DFT (r2SCAN) gives tetragonal LaIrSi3 (I4mm, #107) a bulk modulus B of 130 GPa.
r²SCAN+rVV10 gives cubic strontium pyrotantalate (Sr2Ta2O7) (Fd-3m, #227) a bulk modulus B of 171 GPa.
DFT (r2SCAN) gives trigonal Ti7In2SnB6N2 (P3m1, #156) a bulk modulus B of 171 GPa.
r²SCAN+rVV10 gives rhombohedral lithium aluminum telluride (LiAlTe2) (R3, #146) a bulk modulus B of 15 GPa.
r²SCAN+rVV10 predicts that SbTe2F6 (P-1) has a bulk modulus B of 21 GPa.
DFT (r2SCAN) gives rhombohedral palladium(II) selenide (PdSe) (R-3m, #166) a bulk modulus B of 56 GPa.
DFT (r2SCAN) predicts that monoclinic Ti4Sn2O9 (C2, #5) has a bulk modulus B of 36 GPa.
DFT (r2SCAN) predicts that monoclinic V32N3 (P2/m, #10) has a bulk modulus B of 208 GPa.
r²SCAN+U+rVV10 gives Ni2V4MoO15 (P-1) a bulk modulus B of 83 GPa.
DFT (r2SCAN) gives trigonal Mg2Ti2GaB5 (P-3m1, #164) a bulk modulus B of 137 GPa.
r²SCAN+U predicts that triclinic ZnFe2(SeO4)4 (P-1, #2) has a bulk modulus B of 32 GPa.
r²SCAN+U gives rhombohedral Na2Ti3Cl8 (R-3m, #166) a bulk modulus B of 25 GPa.
DFT (r2SCAN) gives La2Ta2O7Br2 (C2/m) a bulk modulus B of 78 GPa.
DFT (r2SCAN) gives tetragonal Ti3Ta2Re4Pd (P4/mmm, #123) a bulk modulus B of 245 GPa.
r²SCAN+rVV10 predicts that orthorhombic CsYCdSe3 (Cmcm, #63) has a bulk modulus B of 27 GPa.
DFT (r2SCAN) predicts that rhombohedral Al4RhF15 (R-3, #148) has a bulk modulus B of 50 GPa.
DFT (r2SCAN) predicts that Ti3Co2Au3 (P4/mmm) has a bulk modulus B of 151 GPa.
DFT (LDA) gives tetragonal Y16AlSi11 (P-4, #81) a bulk modulus B of 77 GPa.
DFT-PBEsol gives cubic LiPt2Be (Fm-3m, #225) a bulk modulus B of 186 GPa.
r²SCAN+rVV10 gives CuAlPo2 (I-42d) a bulk modulus B of 49 GPa.
DFT-PBEsol predicts that hexagonal TbPtSn (P-62m, #189) has a bulk modulus B of 122 GPa.
DFT (r2SCAN) gives tetragonal YPt4Au4 (I4/mmm, #139) a bulk modulus B of 177 GPa.
r²SCAN+rVV10 predicts that tetragonal Gd2YO3ClF2 (P4/nmm, #129) has a bulk modulus B of 110 GPa.
DFT (r2SCAN) predicts that monoclinic LiCo3O6 (C2/m, #12) has a bulk modulus B of 84 GPa.